r2SCAN+rVV10 run on freestanding GaN thin film with (101̄0) orientation and 6 cation layers derived from the wurtzite structure (P63mc), 2×1 cell, bare, 1 In_Ga per 33 Å² cell, dopants in the middle layers (remark: not checked against measurements) finished: solution energy (taking up wurtzite InN and giving off wurtzite GaN) = 0.350 eV per In, magnitude of the change on doping in the vacuum-level step = 0.10 eV
one-shot HSE06 on r2SCAN+rVV10 orbitals and geometries run on free-standing (100) slab of polar orthorhombic (Pca21) Hf₀.₅Zr₀.₅O₂ with 6 cation layers, c-axis polar, Hf and Zr planes alternating, 1×2 supercell, no adsorbates, 2 In replacing Hf plus 1 O vacancy per 51 Å² cell, dopants in the mid-film layers (remark: not checked against measurements; the doped film is only metastable; includes a rearrangement of a face) finished: solution energy (taking up bixbyite In2O3 and giving off monoclinic HfO2) = 0.763 eV per In